Computed values

Crystal  Space group  System  Method  Remark  Ionization potential [eV]
(010) Ge2SiN4 surface  P21/m, no. 11  4.6 Å thick  HSE06@PBE  -  6.84
Mo4Se3STe4  -  freestanding sheet  HSE06  doubtful  5.10
tetradymite-type Sb2SeTe2  R-3m, no. 166  freestanding sheet, number of layers: 3  PBEsol+D3(BJ)  -  4.69
(100) GaAl2As3 surface  I-4m2, no. 119  8.1 Å thick  BLYP  -  5.01
Mg3P2  Pn-3m  (111) surface, 6.9 Å film  revPBE+D3  -  3.81
(001) alpha-cristobalite-like CO2 surface  -  4.2 Å thick  WC  -  8.81
HfO2  P42/nmc  (100) surface, 9.0 Å film  r²SCAN  -  5.26
(11-20) 2H-CuScO2 surface  P63/mmc, no. 194  8.0 Å thick  PBEsol  -  4.24